Ti2GeO6 in P-31m, No. 162, on the lattice of Ti2SnO6 by HSE06 -> calculated electronic band gap 2.58 eV